Computed values

At the HSE06 level, the (010) surface plane of La₂YRhPd₂Sn₃ in Amm2, no. 38 (13.1 Å thick) (remark: doubtful: it includes the strain energy of another functional's geometry) shows a surface energy σ of 1.12 J m⁻².